Formula & Case & Method & Remark & Isotropic HFCC of titanium-47 [MHz] & A_dip(⁴⁷Ti) (A∥ = A_iso + 2A_dip) [MHz] \\
\hline
rutile (titanium(IV) oxide) & Ti-site Cr (Cr_Ti), charge +1, spin 1/2, about C1 symmetry, nucleus: Ti with 6 O at 1.92 to 2.00 Å, 2.96 Å from the atom with the most spin & r2SCAN on HSE06 geometries & hardly checked against measurements for such a metal; in a test radical the isotropic part was over 25% off the all-electron value & -8.51 & -0.58 \\